triclinic Nb3Ta3AsP5 (space group P1), Hf replacing Ta (Hf_{Ta}) (next to 4 As and 2 P), sublattice concentration 1/12 by hybrid DFT (HSE06) => theoretical HOMO-LUMO gap 0.000 eV
rhombohedral Cd4MgS2Te3 (space group R3m), Zn replacing Cd (Zn_{Cd}) (site 3 of 4), x_Zn = 25% by DFT (PBEsol) => theoretical HOMO-LUMO gap 0.000 eV
monoclinic Al5In2P3Sb4 (space group Cm), neutral antisite Al on the P sublattice (Al_{P}) (next to 1 Al and 3 In), 42-atom host supercell by PBEsol0 (remark: doubtful: the moment doesn't fit the electron count, so bands are partly filled on this k-mesh) => theoretical HOMO-LUMO gap 0.000 eV, total magnetic moment per cell 1 μB, highest spin moment of any atom 0.103 μB
tetragonal GaN (gallium nitride) (space group P42/mnm), neutral Ga vacancy defect (Vac_{Ga}), 32-atom host supercell by DD-RSH-CAM => theoretical HOMO-LUMO gap 1.305 eV, total magnetic moment per cell 3 μB, highest spin moment of any atom 0.650 μB
orthorhombic germanium selenide, Nb replacing Ge (Nb_{Ge}), x_Nb = 12.5% by r²SCAN+rVV10 (remark: doubtful: the moment doesn't fit the electron count, so bands are partly filled on this k-mesh) => theoretical HOMO-LUMO gap 0.000 eV
Ti4InN3 (space group P63/mmc), P substituting for N (site 2 of 2), 16.7% P by BEEF-vdW => theoretical HOMO-LUMO gap 0.000 eV
monoclinic WCuO3F2 (space group P21/m), Fe replacing Cu (Fe_{Cu}), sublattice concentration 1/4 by DSH => theoretical HOMO-LUMO gap 2.926 eV, total magnetic moment per cell 7 μB, highest spin moment of any atom 4.415 μB
In3N2P (space group R3), neutral N-on-P antisite (site 2 of 2), 24-atom cell by SCAN => theoretical HOMO-LUMO gap 0.000 eV
monoclinic CaAl2O4 (monocalcium aluminate) (space group P21/m), H replacing O (H_{O}) (site 3 of 4), x_H = 12.5% by evGW0@r²SCAN (remark: doubtful) => theoretical HOMO-LUMO gap 0.799 eV
Cs4SSe (space group R-3m), neutral S vacancy, 24-atom cell by DFT (PBEsol) (remark: doubtful) => theoretical HOMO-LUMO gap 0.366 eV
In7P4As2Sb (space group Cm), S substituting for P (site 3 of 4), 1 in 12 by r²SCAN+D3(BJ) => theoretical HOMO-LUMO gap 0.000 eV
6H-silicon carbide, Ge replacing C (Ge_{C}) (site 1 of 3), x_Ge = 16.7% by GFN1-xTB (tight binding) => theoretical HOMO-LUMO gap 0.000 eV